DFT results

| Compound | Case | Theory | Remark | Result |
|---|---|---|---|---|
| hydroxylated monoclinic HfO2(001) with 7.6×10¹⁴ bridging OH/cm², after adsorbing 5.7×10¹⁴ HF/cm² | A = 1.05 nm² per surface cell | r²SCAN+rVV10 | a rebuilt layer, which a real surface needn't reach; from a provisional projection | average O-Hf back-bond ICOHP before surface modification (bonds that stay intact, surface O that receives 1 added H) -6.17 eV; post-modification mean ICOHP of surviving back bonds to Hf at surface O bonded to 1 added H -4.09 eV |
| pristine Co(0001) | surface Co atom (bonded to 9 Co, and to Ru of the adsorbate; 0.1 Å below the adsorbate-free surface's top heavy atom) beside the adsorbed product of the step Ru(dmbd)(CO)3 → Ru(dmbd)(CO)2* + CO* (dmbd = 2,3-dimethylbutadiene), areal coverage of 1.19 per square nanometer | r²SCAN on r²SCAN+rVV10 geometries | the product may have lower forms | Bader effective charge of cobalt in the ground state -0.05 e; final-state partial charge on Co from Bader analysis, including the charge of the core hole -0.17 e; Co local magnetic moment (spin part, ground state) 1.83 μ_B; μ_spin(Co) with the core hole 0.47 μ_B |
| a-ZrO2 between two TiN(001) contacts | Zr atom (bonded to 6 O at 2.03 to 2.42 Å and 1 N at 2.32 Å; 2.5 Å into the amorphous ZrO2 from the electrode's outer plane) in a stack | LAK ΔSCF on r²SCAN geometries | atoms' shifts narrowly missed their lab check; one small model of the interface; the stack has a lower, rebuilt form; a final state screened by an electron from the metal, up to 1 eV under the poorly screened one; the oxide's binding energies are probably too high | offset of the solid's Fermi-referenced Zr 3d binding energy from the vacuum-referenced Zr 3d ionization energy of gaseous ZrF4 -8.98 eV |
| tetragonal (P42/nmc) ZrO2 with Sc on 6.25% of the cation sites and compensating vacancies on 1.56% of the O sites | clamped to the polar phase's (001) plane at 0% biaxial strain, in its own lowest orientation, one quasi-random Zr30Sc2O63 cell | DFT-LDA | not checked against measurements | short lattice constant of the pseudocubic cell 5.015 Å; intermediate-length cell edge in the pseudocubic setting 5.015 Å; longest pseudocubic lattice constant 5.201 Å |
| a-In–Ga–Zn–O with cation ratio In:Ga:Zn = 3:1:2 | O atom (bonded to 4 In; to 3 In without the defect; 2.58 Å from the defect) at an O vacancy holding one H (charge +1; as H on metal; the missing O was bonded to 3 In; nearest metals In at 2.0 Å, In at 2.0 Å, In at 2.2 Å, Ga at 3.5 Å and Zn at 3.7 Å) | r2SCAN meta-GGA | such values missed their lab check; a learned potential made the glass | ¹⁷O C_Q 2.79 MHz; quadrupolar asymmetry 0.57 |
| diamond cubic Si | Ti_i defect, defect charge +1, spin moment 3 μ_B, concentration 1·10²⁰ cm⁻³, neglecting scattering by free electrons and holes | HSE06 (partly with r²SCAN force constants) + T-matrix and Boltzmann transport | the same calculation in r2SCAN missed its lab check on dopants that give free carriers; leaves out scattering by the defect's spin or reorientation | κ_ph at T = 200 K 157 W m-1 K-1; κ_ph at T = 400 K 78.3 W m-1 K-1; κ_ph at T = 600 K 53.7 W m-1 K-1 |
| AlN(0001) with 3/4 ML NH2 and 1/4 ML NH3 on the top-layer Al atoms | reaction N-H* + Ru(dmpd)2 → N-Ru(dmpd)* + Hdmpd (Ru(dmpd)2 = bis(2,4-dimethylpentadienyl)ruthenium), in-plane cell area 1.00 nm², pressure of the gas 10 Pa | transition-state theory on optB88-vdW//r²SCAN+rVV10 | r2SCAN+rVV10 missed its lab check on sticking probabilities; a lower path may exist; an upper limit; the polar slab has an unscreened field | log₁₀ of the net reaction rate per surface site (s⁻¹) at 150 °C, side reactions ignored -20.9; log₁₀ of the net reaction rate per surface site (s⁻¹) at 250 °C, side reactions ignored -17.1; log₁₀ of the net reaction rate per surface site (s⁻¹) at 350 °C, side reactions ignored -14.5; log₁₀ of the net reaction rate per surface site (s⁻¹) at 450 °C, side reactions ignored -12.5 |
| CH3 transfer from adsorbed Si(CH3)(OC(CH3)(CHC(CH3)(O))) to the Ir(111) surface leaving adsorbed SiOC(CH3)(CHC(CH3)(O)) | - | RPBE//rev-vdW-DF2 | not checked against measurements | reaction energy for separately adsorbed reactants and products 0.89 eV |
| non-crystalline InGaZnO4 with 6.9 surface OH groups per square nanometer | reaction Ru(tmm)(CO)3 → Ru(tmm)(CO)2* + CO (Ru(tmm)(CO)3 = tricarbonyl(trimethylenemethane)ruthenium) at a full inhibitor layer of (dimethylamino)trimethylsilane (bound by SiMe3(NMe2) + H* → SiC3H9* + C2H7N; 3.4 per nm²), less one molecule per cell,, slab cell with a surface area of 1.16 nm² | HSE06-D3(BJ)//r²SCAN+rVV10 | not checked against measurements; from a constrained structure, not a true saddle; one patch of a glass that a learned potential made; the slab has a lower form | apparent activation energy relative to the separated reactants 1.88 eV; reaction barrier from the adsorbed state 2.49 eV; E_TS(inhibited) − E_TS(uninhibited), each at its best site 1.16 eV |
| the aqueous cleavage of the Si-N bond of SiF3-NHSiH3 (a cluster model of silicon nitride) by HF2⁻ with NH4⁺ | 3 further explicit waters, etchant at 1 mol/L, its parts already together, associative path | ωB97M-V/SMD//B3LYP-D4 | this method missed its lab check | Gibbs free energy of the reactant complex relative to the separated reactants at 25 °C 26.0 kJ mol⁻¹; relative Gibbs energy of intermediate 1 (adduct, 25 °C, separated reactants = 0) -17.0 kJ mol⁻¹; ΔG‡ of TS2 (2 H transfers) measured from the separated reactants at 25 °C 9.8 kJ mol⁻¹; Gibbs energy ΔG of the 2nd intermediate (addition complex) relative to the infinitely separated reactants at 25 °C -6.4 kJ mol⁻¹; TS3 free energy referenced to the free reactants (Si-F bond making, 25 °C) -0.6 kJ mol⁻¹; free energy of adduct intermediate IM3 with respect to the isolated reactants at 25 °C -85.8 kJ mol⁻¹ |
| the reaction Rh(C2H4)2Cp(g) + 9 O2(g) → Rh(s) + 9 CO2(g) + 13/2 H2(g) | - | optB88-vdW//rev-vdW-DF2 | this method missed its lab check, putting depositions too far uphill | ΔE_el for the reaction -36.44 eV; reaction free energy at 200 °C with each gas at 1 bar -40.11 eV; reaction free energy at 300 °C with each gas at 1 bar -40.69 eV; reaction free energy at 400 °C with each gas at 1 bar -41.30 eV |
| normal-density amorphous SiO2 generated by bond switching | reaction Si-O + HF → Si-F + H-O of one molecule with one Si-O bond, at one 1.64 Å bond picked for a low product, with the attacked Si bonded to 4 O, and the leaving O to 2 Si at an angle of 143° to the bond, in the product | r²SCAN+rVV10 | the glass is a bond-switching model | d(Si–O) between the attacked and leaving atoms 3.42 Å; distance between the attacked Si and the F of the molecule 1.61 Å; r(F_mol···H_transferred) 1.80 Å; distance of the transferred hydrogen atom from the leaving oxygen atom 0.97 Å |
| gaseous RhCl2(NH2) | name: amidodichlororhodium | PBE0-D3(BJ)//ωB97X-D3(BJ) | a ground state's spin is unsure | relative electronic energy of the triplet (singlet = 0) 0.02 eV |
| bare Mo(110) surface | reaction Et* → CH2=CH2* + H* (ligand's decomposition on a metal; following C2H6 → Et* + H), lateral cell area of 1.12 nm² | r²SCAN+rVV10 | - | activation energy E_a 0.32 eV; reverse barrier 0.37 eV |
| rutile TiO2 with 2 Al for Ti and 1 O vacancy in 8 formula units | lowest arrangement found, (101) film at 0% biaxial strain, space group Cm | r²SCAN+rVV10 | not checked against measurements | total-energy difference (strained minus stress-free cell) 0.0 meV per formula unit; ½(σ_11 + σ_22) in the film plane (positive when tensile) 0.0 GPa |
| *CH3C(CH)NCHC → *CH3C(CH)N + *CHC on the Si-terminated (111) facet of CoSi2 | - | rev-vdW-DF2 | this method missed its lab check | barrier height from the adsorbed reactant to the transition state 1.45 eV |
| F on O's site in amorphous In-Ga-Zn oxide (In:Ga:Zn = 1:2:1) | at an O site originally bonded to Ga at 1.84 Å, Ga at 1.87 Å, Zn at 2.33 Å | r2SCAN meta-GGA | a learned potential made the glass; not checked against measurements; one site in one model | incorporation energy of ½F2 into the O vacancy (initial charge 0, final charge +1, Fermi energy at the CBM, negative if exothermic) -4.92 eV; incorporation energy of ½F2 into the O vacancy (initial charge +2, final charge +1, Fermi energy at the CBM, negative if exothermic) -4.65 eV |
| Hacac adsorbed on Al/Ir-terminated IrAl(110) | Hacac: acetylacetone (enol) | detailed balance with unit sticking on r²SCAN+rVV10//rev-vdW-DF2 | the same calculation in rev-vdW-DF2 missed its lab check on binding energies | lg(k_des/s⁻¹) at T = 200 °C 1.6; lg(k_des/s⁻¹) at T = 300 °C 4.7; lg(k_des/s⁻¹) at T = 400 °C 6.9 |
| amorphous Ga-Zn oxide (Ga:Zn = 1:2) | Zn atom (bonded to 3 O at 1.81 to 1.92 Å), defect-free, quenched sample 1 | LAK on r²SCAN geometries | such values missed their lab check; a learned potential made the glass | ⁶⁷Zn C_Q 55.0 MHz |
| non-crystalline Al2O3 with 7.2 surface OH groups per square nanometer | reaction [C2H5O]* + Mo(cht)(CO)3 → [C2H5O]Mo(cht)(CO)2* + CO (Mo(cht)(CO)3 = tricarbonyl(cycloheptatriene)molybdenum) at a full inhibitor layer of ethanol (bound by EtOH + OH* → C2H5O* + H2O; 5.4 per nm²), less one molecule per cell,, slab cell with a surface area of 1.11 nm² | rev-vdW-DF2//r²SCAN+rVV10 | not checked against measurements; a spectator ligand has slipped on or left its metal; from a constrained structure, not a true saddle; one patch of a glass that a learned potential made; the slab has a lower form | apparent activation energy relative to the separated reactants 0.69 eV; reaction barrier from the adsorbed state 1.53 eV |
| bare W(110) surface | reaction HfCp(NMe2)3 → C11H22HfN3* + H* (by C-H scission; HfCp(NMe2)3 = (cyclopentadienyl)tris(dimethylamido)hafnium) at a full inhibitor layer of 1-hexyne (bound by BuCCH → C6H9* + ½ H2; 5.4 per nm²), less one molecule per cell,, in-plane cell area 1.48 nm², pressure of the gas 10 Pa | transition-state theory on rev-vdW-DF2//r²SCAN+rVV10 | not checked against measurements; a product has no bond to the surface, and might desorb; an unconfirmed saddle; with estimated vibrations | log₁₀ of the net reaction rate per surface site (s⁻¹) at 150 °C, side reactions ignored -31.6; log₁₀ of the net reaction rate per surface site (s⁻¹) at 250 °C, side reactions ignored -27.0; log₁₀ of the net reaction rate per surface site (s⁻¹) at 350 °C, side reactions ignored -23.7 |
| Al(CH3)Cl* → AlCl* + CH3* on Al/Co-terminated CoAl(110) | - | optB88-vdW//rev-vdW-DF2 | this method puts whole depositions too far uphill | reaction energy for separately adsorbed reactants and products -0.17 eV |
| wurtzite AlN with Be on 4.17% of the cation sites and Si on 4.17% of the cation sites | stress-free, one quasi-random Al44Be2Si2N48 cell, single domain | r²SCAN+rVV10 | not checked against measurements | stress-form piezoelectric constant (e33) 1.46 C/m²; stress-form piezoelectric constant (e31) -0.57 C/m²; stress-form piezoelectric constant (e15) -0.28 C/m²; clamped-film piezoelectric coefficient e31,f -0.97 C/m² |
| elementary step cyclo[C(CH2)CHCHCHCH]* → cyclo[C(CH2)CCHCHCH]* + H* over Si-terminated PtSi(011) (lattice parameters b < a < c) | - | RPBE//rev-vdW-DF2 | not checked against measurements | reaction energy for separately adsorbed reactants and products 0.33 eV |